Computed values

When a Si atom (bonded to 1 F at 1.60 Å and 3 Si at 2.34 to 2.40 Å; bonded to the added F; 1.4 Å into the Si from the interface) at a Si dangling bond (backed by three Si) with added F (charge 0; 0.6 Å into the Si from the interface) in a stack of nitrided SiO2/Si(001) is calculated with HSE06 (remark: one small model of the interface), the Si IAO charge (ground state) is 0.63 e.